| crystal | space group | system | functional | remark | ⁷³Ge quadrupolar coupling constant [MHz] | net spin within the atom's Voronoi cell [electrons] |
|---|---|---|---|---|---|---|
| rutile germanium dioxide | P4_2/mnm, tetragonal | As_Ge-As_Ge pair, charge +1, spin 1/2, about C2v symmetry, nucleus: Ge with 6 O at 1.85 to 1.92 Å, 2.87 Å from the atom with the most spin | DD-PBE0 on HSE06 geometries | this charge is never the stable one | 18.0 | 0.007 |